DFT results

Formula & Symmetry & Case & Theory & Remark & Result \\
\hline
Ni6AuZn5 & P2/m & Au_Ni^{×} (next to 2 Au, 4 Ni and 6 Zn), supercell of 24 atoms & optB86b-vdW & - & near-Fermi-level density of states (DOS, window half-width ≈ 0.4 eV) 0.397 states/eV per atom \\
Mg5In4Ga & P4/mmm & Va_In^{×} (site 2 of 2), supercell of 40 atoms & r2SCAN & doubtful & near-Fermi-level density of states (DOS, window half-width ≈ 0.4 eV) 0.359 states/eV per atom \\
ZrTaV4 & F-43m & Va_V^{×}, supercell of 24 atoms & PBEsol & - & near-Fermi-level density of states (DOS, window half-width ≈ 0.4 eV) 1.373 states/eV per atom \\
Tl2VF6 & Fm-3m & - & optB88-vdW & - & near-Fermi-level density of states (DOS, window half-width ≈ 0.4 eV) 0.461 states/eV per atom; spin polarization near E_F 99.88 %; maximum atom-resolved spin moment 0.927 μB \\